First-principles data

With PET-OMat-S (machine-learned potential), we obtain for hexagonal TiMoN2 [P63/mmc] a bulk modulus of 304 GPa. With r2SCAN, we obtain for triclinic ordered Ta0.25Nb0.75P [P1] (Cm order) (remark: doubtful: it includes the strain energy of another functional's geometry) an energy relative to the C2 order of -0.013 meV/atom. With PBEsol, we obtain for a two-dimensional crystal of HfSnSe4 (-1% biaxial strain in its plane) a work function of 5.68 eV. Calculations on cuprite (dicopper oxide) (-1.5% uniaxial strain along [001]) with HSEsol yield a calculated band gap of 1.87 eV. In the lab, unstrained Cu2O (Pn-3m) shows a band gap of 2.2 eV (0 K). With PBE, we obtain for rhombohedral CuCoOSe [R3m] (remark: doubtful) a hole mass (harmonic mean over directions) of 3.731 m_e. With HSE06, we obtain for monoclinic Sc2GeSiO7 [Cm] (+2.4% biaxial strain in the (010) plane) a calculated band gap of 6.18 eV. Calculations on AuCu3-type YIn3 [Pm-3m] with PET-OMAD-S (machine-learned potential) yield a lowest optical phonon at the zone centre (negative if imaginary) of 93.84 cm⁻¹. With rigid-ion Morse (force field), we obtain for monoclinic ordered Sn0.25Si0.75O2 [C2] (remark: without LO-TO splitting) a highest zone-center phonon frequency of 1057 cm⁻¹.